With PBEsol, we obtain for Ge2N2O (space group No. 36) a theoretical electronic band gap of 2.53 eV.
With r2SCAN, we obtain for Ta6AlSiC4 (space group No. 187) (remark: doubtful: it includes the strain energy of another functional's geometry) a formation energy from the elements of -0.63 eV atom⁻¹.
Calculations on ordered Mg0.6Zn0.4Se (space group No. 71) with PBE+D3(BJ) yield a lowest optical phonon frequency at Γ (imaginary shown as negative) of -35.02 cm^-1.
Calculations on Ga2SSe2 (space group No. 156) (at a pressure of 3 GPa) with PBE+D3(BJ) yield a DOS within ~0.2 eV of EF of 0.264 states/eV per atom.
With LDA, we obtain for a 2D form of W2ReMoO8 a DOS within ~0.2 eV of EF of 0.345 states/eV per atom.
Calculations on NbZr2O6 (space group No. 71) with PBE yield a lowest optical phonon frequency at Γ (imaginary shown as negative) of 104.5 cm^-1.
With PBE, we obtain for AlCNi3 (space group No. 221) (fixed MgCNi3 cell) a magnetic moment per atom of 0.00 μB/atom.
With PBE, we obtain for GaAlNAs (space group No. 25) ((001) in-plane biaxial strain of +2.25%, no out-of-plane cell relaxation) a mean nearest-neighbor separation of 2.148 Å, a shortest As–neighbor distance in the first coordination shell of 2.417 Å and a longest As–neighbour distance in the first coordination sphere of 2.441 Å.
With PBE, we obtain for HfSiC2 (space group R3m) a lattice parameter a of 3.318 Å, a lattice parameter c of 16.82 Å, a calculated density of 7.160 g/cm3, a mean nearest-neighbor separation of 1.978 Å, a shortest Si–neighbor distance in the first coordination shell of 1.897 Å and a longest Si–neighbour distance in the first coordination sphere of 2.002 Å.
With HSE06@PBE, we obtain for ordered InSe0.5S0.5 (space group No. 187) (ordering with P-6m2 symmetry, 33% of pairs unlike) a theoretical electronic band gap of 1.07 eV.
With PBE+U, we obtain for LaNi2VO7 (space group No. 59) a V/N of 13.4 A^3/atom.
With SevenNet-0 (machine-learned potential), we obtain for Pb6SnSe7 (space group No. 148) a C44 of 31.04 GPa, a Poisson's ratio (Hill) of 0.309, a polycrystalline P-wave velocity of 2.936 km s⁻¹, a transverse elastic wave velocity in the polycrystal of 1.543 km s⁻¹ and a θD^el of 165.7 K.